DFT results

Q: What does rev-vdW-DF2 give for the reaction Ti(N(CH3)2)Cl2* → TiCl2* + N(CH3)2* on Al-terminated γ-TiAl(110) (remark: this method missed its lab check)?
A: The activation barrier relative to the adsorbed reactant is 0.93 eV.

Task: estimate the transition-state theory on rev-vdW-DF2//r2SCAN+rVV10 result for the reaction N-H* + Si3H8 → N-SiH2(SiH3)* + SiH4 on a-Si2N2O surface with 1.7 NH2 nm⁻², 3.4 OH nm⁻² and 3.4 NH nm⁻² (surface cell area 1.18 nm², p = 10 Pa) (remark: this method missed its lab check on sticking probabilities; its edge-sharing tetrahedra may be unusually reactive; one patch of a glass that a learned potential made; the slab has a lower form; with estimated vibrations).
Answer: log10(r_net / s⁻¹) per site at 150 °C, competing reactions neglected -14.6, log10(r_net / s⁻¹) per site at 250 °C, competing reactions neglected -12.0, log10(r_net / s⁻¹) per site at 350 °C, competing reactions neglected -10.3 and log10(r_net / s⁻¹) per site at 450 °C, competing reactions neglected -9.0

Task: estimate the rev-vdW-DF2 result for CO2 adsorbed on Ru(0001) with an O precoverage of 11.8 nm⁻² (cell cross-section 1.02 nm^2).
Answer: internal O-C bond length of the adsorbate 1.17 Å

Task: estimate the r2SCAN-D4//ωB97X-D3(BJ) result for the gas-phase dissociative ionization e⁻ + In(NHMe) → In + NHMe⁺ (rearranged) + 2 e⁻ (remark: not checked against measurements).
Answer: 0 K thermochemical limit for the reaction 8.75 eV

Task: estimate the r2SCAN+rVV10 result for a hexagonal wurtzite GaN(0001) slab between the C-terminated (111) surfaces of two TaC electrodes shorted together (film with 8 cation planes, rocksalt TaC coherently strained to it, no domain walls) (remark: the same calculation in HSE06 missed its lab check; an interface reacted; in GaN, electron barriers came out too high and hole barriers too low).
Answer: Φ_n (P pointing away from the interface) 0.68 eV, electron SBH at the interface on the head side of the polarization vector 1.58 eV, E_F − E_V at the interface that the polarisation points away from 1.62 eV and hole barrier height for polarization directed toward the interface 0.73 eV

Q: What does transition-state theory on r2SCAN+rVV10 give for bis(cyclopentadienyl)dimethylhafnium adsorbed on a full inhibitor layer of acetic acid (bound by AcOH + OH* → C2H3O2* + H2O; 3.4 per nm²) on amorphous SiO2 with 4.1 OH per 100 Å² of surface (surface cell area 1.45 nm², p = 10 Pa) (remark: not checked against measurements; one patch of a glass that a learned potential made; the slab has a lower form; with estimated vibrations)?
A: The base-10 logarithm of the equilibrium fractional coverage of the intact adsorbate at 250 °C, without reactions is -7.1.

Task: estimate the optB88-vdW//rev-vdW-DF2 result for CH2CH surface species on a NbSi2(10-12) slab with silicon termination (remark: the same calculation in rev-vdW-DF2 missed its lab check).
Answer: formation energy (reference species: CH4(g), H2(g)) 1.52 eV

Task: estimate the DFT (r2SCAN) result for an In atom (neighbours O at 2.10, 2.11, 2.14 and 2.14 Å; nearest metal In at 2.93 Å; 1.91 Å from the defect) at an O vacancy (charge +1; the missing O was bonded to 2 In and 1 Zn; nearest metals In at 1.9 Å, In at 1.9 Å, Zn at 2.9 Å, Zn at 3.4 Å and Ga at 3.6 Å) in amorphous InGaZnO4 (remark: a learned potential made the glass; this form is never the stable one in HSE06).
Answer: spin-up minus spin-down s-electron count in the atomic PAW sphere 0.037 electrons, p-orbital spin population in the atom's PAW sphere 0.075 electrons and d-orbital spin population in the atom's PAW sphere 0.014 electrons

Q: What does B2GP-PLYP-D3(BJ)//ωB97X-D3(BJ) give for the gas-phase dissociative electron attachment e⁻ + nBu → CH3CH2CH2CH⁻ + H (parent molecule: butyl radical) (remark: not checked against measurements)?
A: The 0 K thermochemical limit for the reaction is 4.05 eV.

Task: estimate the DFT (r2SCAN) result for wurtzite GaN with Y on 33.3% of the cation sites (stress-free, one quasi-random Ga32Y16N48 cell, single domain) (remark: the same calculation in r2SCAN+rVV10 missed its lab check).
Answer: piezoelectric strain constant d33 16.0 pm/V, piezoelectric strain constant d31 -7.0 pm/V, piezoelectric strain constant d15 -5.6 pm/V and clamped-film piezoelectric coefficient d33,f along c 8.46 pm/V

Task: estimate the optB88-vdW//rev-vdW-DF2 result for C2H6(ads) → C2H5(ads) + H(ads) on Si-terminated PtSi(011) (axes b < a < c) (remark: not checked against measurements).
Answer: ΔE of reaction with adsorbates at infinite separation -1.03 eV

Task: estimate the rev-vdW-DF2 result for the reaction H2O* → OH* + H* on Rh(111) precovered with 11.9 O per nm² (1.01 nm² cell) (remark: this method missed its lab check on clean surfaces' barriers).
Answer: activation barrier relative to the adsorbed reactant 1.52 eV, reverse reaction barrier with respect to separately adsorbed products 0.18 eV, transition-state level on the energy profile, with the gas-phase reactant as zero 0.87 eV and transition-state destabilization relative to the clean surface, both energies referenced to the gas (positive = less stable) 0.45 eV

Q: What does r2SCAN-D4//PBE0-D3(BJ) give for the gas-phase reaction SiCl3(NHEt) → SiHCl3 + HN=CHMe (remark: not checked against measurements)?
A: The reaction enthalpy at 298 K is 165.9 kJ/mol.

Task: estimate the rev-vdW-DF2//r2SCAN+rVV10 result for the reaction H* + H* → H2(g) (recombinative desorption) with one atom from each of two neighbouring top atoms that aren't dimerised (GeH-H and GeH-H) on H-covered Si(001)-2×1, with its top three layers of Ge (periodic surface cell, 2.36 nm²) (remark: not checked against measurements).
Answer: reaction energy to the separated products -0.14 eV, reaction energy, final state = products on the surface before desorption -0.19 eV and ΔE_des of the gaseous product 0.04 eV

Task: estimate the r2SCAN-D4//ωB97X-D3(BJ) result for the gas-phase dissociative ionization e⁻ + Ru(PhEt)(chd) → Ru(chd) + PhEt⁺ + 2 e⁻ (PhEt: ethylbenzene, chd: 1,3-cyclohexadiene) (remark: not checked against measurements).
Answer: 0 K thermochemical limit for the reaction 11.66 eV

Task: estimate the r2SCAN+rVV10 result for pseudomorphic Cu on bare TaC(100).
Answer: biaxial misfit strain relative to the film's own fcc (100) plane (tensile positive) 25.1 % and lattice mismatch strain of the film against bcc (100) at the same volume per atom (positive if the film is stretched) 11.4 %

Q: What does ωB97M-V/SMD//B3LYP-D4 give for Si(OH)2F–OSiH3 + H3O⁺(aq) (Si–O acid hydrolysis, SiO2 cluster model) (2 additional explicit water molecules, 1 M etchant, associative mechanism) (remark: this method missed its lab check; probably too high, as the hydronium must stay beside the bond)?
A: The effective activation Gibbs energy at 25 °C (maximum rise above the lowest preceding minimum, reactants included) is 78.3 kJ/mol, the log10 of the Eyring rate constant per bond (s⁻¹) at 25 °C and 1 M etchant is -0.9 and the log_10 of the per-bond second-order Eyring rate constant (M⁻¹ s⁻¹) at 25 °C in the dilute limit is -0.9.

Task: estimate the r2SCAN on r2SCAN+rVV10 geometries result for a C atom (bonded to H and 2 C, and to O of the surface) of intact adsorbed benzene on (2×2) phase of fcc-site O on Ir(111) at 1/4 ML coverage (adsorbate coverage of 0.98 per nm²) (remark: a bond of the surface opens).
Answer: ground-state Bader charge of C 0.63 e, final-state Bader charge of C, including the core-hole charge -0.53 e and adsorbate Bader electron gain in the core-hole state (overstates charge transfer) 1.13

Q: What does scalar-relativistic r2SCAN give for the indium–lead neutral-atom pair in isolation (lowest-energy electronic solution found, classical scattering integral over the repulsive part of the pair potential, energy as E_CM) (remark: not checked against measurements)?
A: The σ_MT(E = 100 eV) is 5.88 Å², the σ_MT(E = 300 eV) is 3.91 Å², the σ_MT(E = 1000 eV) is 2.26 Å² and the σ_MT(E = 3000 eV) is 1.27 Å².

Q: What does r2SCAN on r2SCAN+rVV10 geometries give for a C atom (bonded to 3 H and Al) of intact adsorbed AlMe2Cl on bare NiSi (010) substrate (Pnma axes, b < a, c) (adsorbate coverage of 0.89 per nm²) (remark: the thin slab distorts; the surface is metastable, as it has a lower form; at best metastable, as a reacted form is lower)?
A: The ground-state Bader charge of C is -0.74 e, the final-state Bader charge of C, including the core-hole charge is -1.38 e and the adsorbate Bader electron gain in the core-hole state (overstates charge transfer) is 0.46.

Q: What does hybrid DFT (HSE06) give for monoclinic (P21/c) ZrO2 with La on 6.25% of the cation sites and H on 3.12% of the anion sites (stress-free, one quasi-random Zr30La2O62H2 cell) (remark: not checked against measurements)?
A: The average ion-clamped dielectric constant ε_∞ is 4.51.

Task: estimate the B2GP-PLYP-D3(BJ)//ωB97X-D3(BJ) result for the gas-phase dissociation InMe2(dmp) → InMe(dmp) + CH3 (dmp: 3-dimethylaminopropyl) (remark: not checked against measurements).
Answer: dissociation energy at 0 K 2.76 eV

Task: estimate the a collision-limit estimate on PBE0-D3(BJ) result for the gas-phase reaction BMe3(NH2Me) → BMe3 + MeNH2 (remark: not checked against measurements).
Answer: log10 of an upper bound on the high-pressure rate constant in s⁻¹ at 200 °C 11.0 and log10 of an upper bound on the high-pressure rate constant in s⁻¹ at 300 °C 12.3

Q: What does r2SCAN on r2SCAN+rVV10 geometries give for a free-standing (110) film of 10 cation layers cut from zinc blende (F-43m) AlN (indexed on a 4.4 × 4.4 × 4.4 Å cell, 2×2 cell, with 5 H2O taken up on each face per 54 Å² cell) (remark: not checked against measurements; sensitive to the arrangement of H)?
A: The abs(E_vac(top face) − E_vac(bottom face)) is 0.00 eV.

Task: estimate the r2SCAN+rVV10 result for Ti-doped polar orthorhombic ZrO2 (Pca2₁) with Ti on 6.25% of cation sites ((111) film, ε_xx = ε_yy = -2%, single SQS cell (Zr30Ti2O64)).
Answer: ρ 6.104 g/cm3 and effective frequency of the polar lattice vibrations 313 1/cm

Task: estimate the ωB97M-V/SMD//B3LYP-D4 result for the aqueous cleavage of the Si-O bond of SiF3-OSi(OH)3 (a cluster model of SiO2) by water (helped by H2PO4⁻) (3 further explicit waters, etchant at 1 mol/L, associative path) (remark: this method missed its lab check; the vibrations don't confirm a saddle).
Answer: G_rel of the 1st TS (forming Si–O bond, 25 °C, zero at separated reactants) 8.6 kJ/mol

Q: What does DFT-PBEsol give for YAgSn in P63mc (r2SCAN structure)?
A: The Fermi velocity averaged over the Fermi surface is 5.38 ×10⁵ m/s.

Task: estimate the scalar-relativistic r2SCAN result for the ruthenium–iridium neutral-atom pair in isolation (zero of energy at infinitely separated atoms, lowest electronic state obtained) (remark: not checked against measurements; lacks spin-orbit coupling, which matters here).
Answer: two-body interaction energy at 1.1 Å separation 143.8 eV, two-body interaction energy at 1.2 Å separation 85.38 eV, two-body interaction energy at 1.3 Å separation 49.63 eV, two-body interaction energy at 1.4 Å separation 27.81 eV, two-body interaction energy at 1.5 Å separation 14.61 eV and two-body interaction energy at 1.6 Å separation 6.745 eV

Task: estimate the DFT-PBEsol result for monoclinic CoZn13 in C2/m (DFT structure at the r2SCAN level, a axis longest and c shortest).
Answer: resistivity-mean free path product ρλ in the constant-λ approximation (from the orientationally averaged conductivity) 17.0 ×10⁻¹⁶ Ω m²

Task: estimate the PW6B95-D3(BJ)//ωB97X-D3(BJ) result for the gas-phase reaction Hf(CH3)2Cp2 + Si(O)(OSiH3)3 → Hf(CH2)(CH3)Cp2 + Si(OH)(OSiH3)3 (second reactant: a molecular model of a non-bridging oxygen, which is an Si-O radical; surface modeled: silica) (remark: not checked against measurements).
Answer: enthalpy of reaction at 298 K -97.9 kJ/mol

Task: estimate the RPBE ΔSCF on r2SCAN+rVV10 geometries result for an O atom (bonded to S) of intact adsorbed MeSO3H on pristine Cu(111) (adsorbate coverage of 1.14 per nm²) (remark: its lab check passed, but had no case like this).
Answer: O 1s BE (vs. E_F, one-point calibration to experiment) 532.23 eV

Task: estimate the r2SCAN ΔSCF on r2SCAN+rVV10 geometries result for a surface O atom (bonded to H and Hf, and to Al of the adsorbate; donating an H bond to O; 0.1 Å below the adsorbate-free surface's top heavy atom) beside the adsorbed product of the step O-H* + AlEt3 → O-AlEt2* + C2H6 on amorphous HfO2 with 6.7 OH per nm² (coverage 0.84 per nm²) (remark: its lab check passed, but had no case like this; one small patch, and a learned potential made the glass; the product may have lower forms).
Answer: binding energy E_b of the oxygen 1s level with respect to the vacuum level of the surface without adsorbates (calibrated to one measured line) 536.11 eV, E_B(O 1s) − E_B(substrate O 1s) 1.76 eV, O 1s CLS in the initial-state approximation, relative to the substrate peak 0.50 eV and final-state relaxation term in BE(O 1s) − BE(substrate O 1s) 1.26 eV